Compound & Symmetry & System & Theory & Result \\
\hline
NbW$_{4}$Ta & No. 35 & - & DFT (PBEsol) & density of states within about 0.2 eV of the Fermi level 0.492 states/eV per atom; shear modulus (Hill average) 112.3 GPa; Young's modulus (Hill average) 296.2 GPa; Drude plasma energy (mean over directions) 6.399 eV; resistivity times mean free path, ρλ (mean over directions) 9.426 10⁻¹⁶ Ω m²; Poisson's ratio (Hill average) 0.319 \\
PbAg$_{2}$SrS$_{4}$ & No. 121 & +1.5% uniaxial strain along [100], other dimensions held & DFT (PBEsol) & density of states within about 0.2 eV of the Fermi level 0.549 states/eV per atom; energy relative to the unstrained cell 2.006 meV/atom; uniaxial stress, positive in tension 1.827 GPa \\
SrCaAg2Zn2Si4 & C222 & - & DFT (r2SCAN) & density of states within about 0.2 eV of the Fermi level 0.216 states/eV per atom \\
Y2CoPtB & P4/mmm & +3% biaxial strain in the (110) plane & DFT (PBEsol) & density of states within about 0.2 eV of the Fermi level 0.700 states/eV per atom; energy relative to the unstrained cell 20.53 meV/atom; mean in-plane stress, positive in tension 5.926 GPa \\